CuSrSbOSe2 (P21/m, monoclinic), electrons
functional: r2SCAN+SOC
remark: The undoped crystal's own electrons and holes change the coefficient by 10 μV/K or more up to 10¹⁸ per cm³ at 900 K, and the second set's often at heavier doping and lower temperature too. Those values hang on the gap, and on giving electrons and holes the same relaxation time. r2SCAN usually makes a gap too narrow. HSE06 gives these bands a gap of 1.78 eV
thermopower S with 1e+18 carriers/cm³ at 600 K: -586 uV/K
thermopower S with 1e+19 carriers/cm³ at 600 K: -388 uV/K
thermopower S with 1e+20 carriers/cm³ at 600 K: -194 uV/K
thermopower S with 1e+21 carriers/cm³ at 600 K: -47 uV/K

GaLaOSe2 (Pca21, orthorhombic)
functional: DFT-r2SCAN
Kurtz–Perry effective second-harmonic generation coefficient dKP: 7.21 pm/V
maximum second-order NLO coefficient d for co-polarized fundamental and SH waves: 16.9 pm/V
Miller coefficient: 0.048 pm/V